Calculated properties

CrFeCo<sub>4</sub>Ge<sub>2</sub> (R-3m, #166), +2% (0001) biaxial strain, out-of-plane dimension fixed by DFT-PBEsol -> net moment 1.25 μB/atom